[RPBE//rev-vdW-DF2] adsorbed MoOF2 on Mo(110) (remark: the same calculation in rev-vdW-DF2 missed its lab check on binding energies; some starts fell apart, so it may be short-lived): ΔG_ads (harmonic approximation, 200 °C, 10 Pa) = -1.66 eV, ΔG_ads (harmonic approximation, 300 °C, 10 Pa) = -1.37 eV, ΔG_ads (harmonic approximation, 400 °C, 10 Pa) = -1.08 eV
[r²SCAN+rVV10] XeF2 on (1×1)-H/Ru(0001), H at fcc sites, coverage 0.99 per nm², intact (remark: not checked against measurements; at best metastable, as a reacted form is lower in r2SCAN+rVV10): ΔE_ads (negative means binding) = -0.31 eV
[optB88-vdW//r²SCAN+rVV10] amorphous HfO2 with 6.7 OH/nm², reaction O-H* + MoCl5 → O-MoCl4* + HCl at a full inhibitor layer of butylphosphonic acid (bound by BuPO3H2 + OH* → PC4H10O3* + H2O; 3.3 per nm²), 1.19 nm² cell (remark: not checked against measurements; a higher saddle may lie on the way; an unconfirmed saddle; one patch of a glass that a learned potential made): transition-state level, with the zero of energy at the separated reactants = 0.16 eV, energy barrier with respect to the adsorbed state = 0.93 eV, inhibitor-induced shift in transition-state energy (inhibited minus uninhibited surface, each at its best site) = 2.05 eV
[r²SCAN+rVV10] orthorhombic Sb2Se3, C-for-Sb substitution (CSb), on the 4c site with 5 Se neighbours at a mean 2.84 Å: QTAIM charge of the C atom with the defect in the +1 charge state = -0.63 e, QTAIM charge of the C atom with the defect in the 0 charge state = -0.63 e, QTAIM charge of the C atom with the defect in the -1 charge state = -0.67 e
[r²SCAN+rVV10] a parallel bilayer of HfS2 on GaS in AbbA BcA stacking, sites lettered from the bottom, anions in capitals, strained to a common lattice (remark: not checked against measurements): d_int (distance between the layers' facing atomic planes) = 3.109 Å, change in electrostatic potential from the bottom vacuum to the top vacuum = -26.1 mV, interlayer C-mode frequency (rigid-layer approximation) = 15.9 1/cm, interlayer breathing mode of rigid layers = 31.4 1/cm, transferred electron density Δn (bottom layer → top layer) = 0.81 ×10¹² cm⁻²
[DFT (PBEsol)] Pd2Al3 (P-3m1), randomly placed Pd atoms on Al sites, 6.0 per 100 lattice sites, or 10% of the Al sites: typical nearest-neighbour Pd–Pd separation = 2.76 Å, typical distance d(Pd–Al) to the closest Al atom = 2.51 Å, typical nearest-neighbour Al–Al separation = 2.87 Å
[r²SCAN-D4//ωB97X-D3(BJ)] the gas-phase ligand exchange RhF6 + AlCl3 → RhClF5 + AlCl2F (remark: not checked against measurements): enthalpy of reaction at 298 K = -53.3 kJ/mol
[harmonic transition-state theory on rev-vdW-DF2] I2* → 2 I* on Al/Ni-terminated NiAl(110) (remark: this method missed its lab check on barriers; no saddle, as the path falls straight to the products; a reactant or product has no intact minimum): log10 of the reverse rate coefficient in s⁻¹ per surface site at 300 °C, for unit coverages of the reacting species = 5.8
[DFT (r2SCAN)] interstitial Cl in a-InGaZnO4 at a reduced density of 5.53 g/cm³, charge -1, as a chloride ion, with Cl bonded to Zn at 2.30 Å, Zn at 2.51 Å, In at 2.77 Å (remark: a learned potential made the glass): highest harmonic frequency from a partial Hessian of the defect atoms only = 262 1/cm, Bader effective charge of that Cl = -0.67 e
[r²SCAN ΔSCF on r²SCAN+rVV10 geometries] bare, unpassivated (100) MgO, Hf atom (bonded to 4 N, and to O of the surface) of intact adsorbed Hf(NMe2)4, coverage 0.71 per nm² (remark: not checked against measurements; less sure for a transition metal in a compound): Hf 4f7/2 binding energy shift relative to Hf bonded to 4 N in gas-phase Hf(NMe2)4 = -0.13 eV, initial-state part of the Hf 4f7/2 shift (relative to Hf bonded to 4 N in gaseous Hf(NMe2)4) = 0.71 eV, final-state (screening) part of the Hf 4f7/2 shift (relative to Hf bonded to 4 N in gaseous Hf(NMe2)4) = -0.84 eV
[r²SCAN+rVV10//rev-vdW-DF2] CH3NHC(ads) → CH2NHC(ads) + H(ads) on the Ir(111) surface (remark: not checked against measurements): surface reaction energy ΔE, each adsorbate in its own cell = 0.20 eV
[r²SCAN ΔSCF on r²SCAN+rVV10 geometries] 4H-SiC(0001) surface with one OH bonded to each topmost Si atom, C atom (bonded to 3 H and Al; one of 2 alike) of intact adsorbed AlMe2Cl, coverage 1.02 per nm² (remark: its lab check passed, but had no case like this; an idealized termination): C 1s binding energy (referenced to the vacuum level of the adsorbate-free surface, calibrated to one measured line) = 287.56 eV, C 1s core-level shift with respect to the substrate line = -0.09 eV, initial-state part of BE(C 1s) − BE(substrate C 1s) = -1.86 eV, final-state contribution to the C 1s core-level shift relative to the substrate peak = 1.77 eV